{"compound": "hydroxylated monoclinic ZrO2(001), with 7.5 bridging OH per nm²", "system": "etch step *Zr + *OH + HF(g) + HF(g) → *Zr-F + HF(g) + H2O(g) (HF turning OH into H2O, with a second HF as the proton's relay), 1.07 nm² cell", "method": "HSE06-D3(BJ)//r²SCAN+rVV10", "remark": "not checked against measurements; a better way to the gas may need less", "product desorption energy (total for both gas molecules) [eV]": 1.83}